Simulation summary

Task: estimate the DFT (r2SCAN) result for Mn2Co (I4/mmm).
Answer: resistivity–mean free path product along the worst axis 149 ×10⁻¹⁶ Ω m²

Task: estimate the r²SCAN+rVV10 result for CuGeTe<sub>4</sub> (C2/m).
Answer: ε<sub>2</sub> at 0.5 eV excluding the intraband (Drude) term 110, ε<sub>2</sub> at 0.75 eV excluding the intraband (Drude) term 88, ε<sub>2</sub> at 1 eV excluding the intraband (Drude) term 56, ε<sub>2</sub> at 1.25 eV excluding the intraband (Drude) term 39, ε<sub>2</sub> at 1.5 eV excluding the intraband (Drude) term 29 and ε<sub>2</sub> at 2 eV excluding the intraband (Drude) term 11

Task: estimate the hybrid DFT (HSE06) result for K3Sm(BO3)2 (Pnma) (remark: 4f levels left out).
Answer: theoretical E<sub>g</sub> 5.15 eV

Q: What does DFT (r2SCAN) give for Ba2CuZn (Amm2)?
A: The unscreened intraband plasma energy is 3.18 eV, the smallest principal Drude plasma energy ħω_p is 2.61 eV, the lowest plasmon energy ħω_pl is 6.83 eV, the localised surface plasmon Q factor (−ε<sub>1</sub>/ε<sub>2</sub>) for 633 nm light is 1.1, the solar absorptance at zero transmittance is 36 % and the visible transmittance T<sub>vis</sub> at a film thickness of 10 nm is 49 %.

Task: estimate the r²SCAN+rVV10 result for AgPSe3 (C2/m).
Answer: 4d orbital population per Ag atom (occupied states) 9.9, mean energy of the filled silver 4d states measured from the valence band edge -3.36 eV, 3p orbital population per P atom (occupied states) 3.0, 4p orbital population per Se atom (occupied states) 4.4 and mean energy of the filled selenium 4p states measured from the valence band edge -3.09 eV

Task: estimate the DFT (r2SCAN) result for MgSc<sub>8</sub> (Fmmm).
Answer: 3d orbital population per Sc atom (occupied states) 1.9 and occupied Sc 3d band center relative to the Fermi level -0.88 eV

Task: estimate the r²SCAN+rVV10 result for CH<sub>3</sub>NH<sub>3</sub>C<sub>4</sub>H<sub>5</sub>O<sub>6</sub> (P1).
Answer: mean Bader charge on carbon atoms 0.97 e, mean Bader charge on hydrogen atoms 0.34 e, mean Bader charge on oxygen atoms -1.24 e and mean Bader charge on nitrogen atoms -1.16 e

Q: What does r²SCAN+rVV10 give for Tl<sub>4</sub>PoBr<sub>2</sub> (I-42d)?
A: The mean Bader charge on thallium atoms is 0.51 e, the mean Bader charge on polonium atoms is -0.68 e and the mean Bader charge on bromine atoms is -0.68 e.

Q: What does DFT (r2SCAN) give for PrPtSn (Pnma)?
A: The mean atomic volume is 23.6 A^3/atom.

Q: What does DFT (r2SCAN) give for TaSc<sub>8</sub> (I4/mmm)?
A: The bare plasma frequency ω<sub>pl</sub> is 1.41 eV, the rms band velocity at the Fermi level is 1.26 ×10⁵ m/s, the resistivity–mean free path product (ρλ) is 34.9 ×10⁻¹⁶ Ω m², the plasma frequency along the direction where it is lowest is 1.32 eV, the max. plasma freq. is 1.59 eV and the resistivity × MFP along the best axis is 28.6 ×10⁻¹⁶ Ω m².

Task: estimate the r²SCAN+U result for rutile chromium(IV) oxide.
Answer: theoretical band gap in the semiconducting spin channel 2.99 eV

Task: estimate the DFT (r2SCAN) result for Fe<sub>2</sub>MoV<sub>3</sub> (Cmmm).
Answer: mean atomic volume 13.2 A^3/atom

Task: estimate the hybrid DFT (HSE06) result for NbI<sub>2</sub>Br<sub>2</sub> (Immm).
Answer: theoretical E<sub>g</sub> 1.70 eV

Task: estimate the DFT (r2SCAN) result for ordered Ba<sub>0.5</sub>Sr<sub>0.5</sub>In (P4/mmm).
Answer: ⟨V<sub>Bader</sub>⟩(Ba) 31.8 Å^3, ⟨V<sub>Bader</sub>⟩(Sr) 21.6 Å^3 and ⟨V<sub>Bader</sub>⟩(In) 45.4 Å^3

Task: estimate the r²SCAN+rVV10 result for HgCdTe2 (R3m).
Answer: electron density-of-states effective mass 0.023 mₑ, effective density of states for electrons at T = 300 K 8.8e+16 cm⁻³, energy of the next conduction band above the lowest one 1.42 eV, valence-band hole effective mass 0.53 mₑ, valence band DOS mass 1.3 mₑ and effective density of states for holes at T = 300 K 3.5e+19 cm⁻³

Q: What does DFT (r2SCAN) give for NaAcFeH6 (P3m1)?
A: The effective mass of conduction electrons within the a–b plane is 0.98 mₑ and the electron effective mass along c is 1.3 mₑ.

Q: What does DFT (r2SCAN) give for In<sub>3</sub>Pd<sub>2</sub>Sr<sub>4</sub> (C2/m)?
A: The E<sub>form</sub> is -0.57 eV atom⁻¹.

Q: What does DFT (r2SCAN) give for ReDyCaH<sub>6</sub> (F-43m)?
A: The mean Bader charge on calcium atoms is 1.46 e, the mean Bader charge on dysprosium atoms is 1.83 e, the mean Bader charge on rhenium atoms is -0.01 e and the mean Bader charge on hydrogen atoms is -0.55 e.

Task: estimate the DFT (r2SCAN) result for Re<sub>2</sub>Zr (P6<sub>3</sub>/mmc).
Answer: 4d orbital population per Zr atom (occupied states) 3.0, occupied Zr 4d band center relative to the Fermi level -2.51 eV, 5d orbital population per Re atom (occupied states) 5.9 and occupied Re 5d band center relative to the Fermi level -3.16 eV

Task: estimate the r²SCAN shifted to the HSE06 gap result for SnCa<sub>3</sub>H<sub>2</sub> (Cmcm).
Answer: refractive index in the long-wavelength limit 3.38, high-frequency dielectric constant ε<sub>∞</sub> 11.4, refractive index at 589 nm 3.49, long-wavelength birefringence 0.243, birefringence at 589 nm 0.599 and photon energy hν at the 1 per micron onset of direct absorption 1.23 eV

Task: estimate the DFT (r2SCAN) result for Zn<sub>2</sub>AuMgBa (Imm2).
Answer: elastic stiffness C44 23.0 GPa, elastic stiffness C55 24.7 GPa and elastic stiffness C66 10.9 GPa

Q: What does DFT (r2SCAN) give for AmBiO<sub>3</sub> (C2/m)?
A: The absolute local spin moment on Am including SOC is 5.20 μB.

Task: estimate the DFT (r2SCAN) result for Zn<sub>9</sub>PdIr<sub>2</sub> (P4/mmm).
Answer: C<sub>abs</sub>/V of a small sphere in water (400–700 nm) 26 μm²/μm³ and C<sub>abs</sub>/V of a small sphere in water (700–1350 nm) 2.7 μm²/μm³

Task: estimate the DFT (r2SCAN) result for Al<sub>3</sub>Sc<sub>4</sub>Y<sub>2</sub>N<sub>3</sub> (C2/c).
Answer: mean Bader charge on yttrium atoms 1.67 e, mean Bader charge on scandium atoms 1.58 e, mean Bader charge on aluminum atoms -1.24 e and mean Bader charge on nitrogen atoms -1.97 e

Q: What does DFT (r2SCAN) give for Ta8Ir (I4/mmm)?
A: The ε<sub>2</sub> at 3 eV excluding the intraband (Drude) term is 15 and the ε<sub>2</sub> at 5 eV excluding the intraband (Drude) term is 13.

Q: What does DFT (r2SCAN) give for AlFeY (Imma)?
A: The E<sub>form</sub> is -0.27 eV atom⁻¹.

Q: What does r²SCAN+rVV10 give for SnAg<sub>2</sub>Te<sub>2</sub>S (Cmc2<sub>1</sub>)?
A: The average electron effective mass is 0.09 mₑ.

Task: estimate the DFT (r2SCAN) result for Ti3Ni4Sb4 (I-42m).
Answer: distance to the convex hull 0.0 meV atom⁻¹, cohesive energy 4.52 eV atom⁻¹, theoretical density 7.16 g/cc and ΔH<sub>f</sub> (incl. SOC) -0.626 eV atom⁻¹

Task: estimate the r²SCAN with spin–orbit coupling result for CdBiO<sub>3</sub> (R3).
Answer: spin-orbit-induced spin splitting in the valence band 4 meV, conduction-electron spin splitting 9 meV and linear spin-splitting coefficient of the conduction band 0.10 eV Å

Task: estimate the DFT (r2SCAN) result for AlHo (Pbcm).
Answer: elastic stiffness C44 46.7 GPa, elastic stiffness C55 36.5 GPa and elastic stiffness C66 57.3 GPa

Task: estimate the DFT (r2SCAN) result for Ta5Nb2W5 (C2/m).
Answer: mean Bader charge on tantalum atoms 0.43 e, mean Bader charge on niobium atoms 0.46 e and mean Bader charge on tungsten atoms -0.61 e

Q: What does DFT (r2SCAN) give for ZnAuAg (Imm2)?
A: The colour parameter L* is 91, the colour parameter a* is 2, the CIELAB b* (+ yellow, − blue) is 13 and the chroma in the CIE L*a*b* colour space is 13.